First-principles data

When the recoil ejection of O from the surface of initially bare cubic TaN(100), then modified (N replaced by O: 10.4 per nm²) (kick along the outward normal to the O atom, which has 2 O-Ta bonds to the surface and is outermost, 0.77 nm² cell at 0 K) is calculated with DFT (r2SCAN), the average O-Ta bond length to the surface before the kick is 1.94 Å, the q(O) of the kicked atom (Bader partitioning, before recoil) is -1.13 e and the mean Bader charge on the bonded Ta neighbors before the kick is 2.67 e.